First-principles data

LaInS2 (space group P63/mmc) was studied in DFT (r2SCAN), where its electron effective mass m* equals 0.66 m₀.
Within hybrid DFT (HSE06), ordered Sc2Se2.5S0.5 (space group Pm) (remark: without LO-TO splitting) is found to have a maximum zone-center phonon frequency (no LO-TO splitting) of 341 cm⁻¹.